Simulation summary

crystal  case  method  remark  result
diamond cubic elemental silicon  substitutional zinc neighboring interstitial iron, charge 0, spin 2, about Cs symmetry, nucleus: Si with 3 Si at 2.35 to 2.39 Å, 1 Zn at 2.47 Å and 1 Fe at 2.56 Å, 2.56 Å from the atom with the most spin, mean of 2 alike  HSE06  the isotropic part lacks core polarization  isotropic ²⁹Si hyperfine coupling a -15.7 MHz; axial ²⁹Si hyperfine coupling b (A∥ = a + 2b) -3.88 MHz
adsorbed SiBr3N(CH3)2 on Si-terminated TaSi2(10-12)  -  rev-vdW-DF2  -  zero-point energy change on adsorption 0.02 eV; net Bader charge on the adsorbate 0.01 e; work function change on adsorption (one adsorbate per 1.53 nm²) -0.35 eV; highest harmonic wavenumber of the adsorbate 3031 cm-1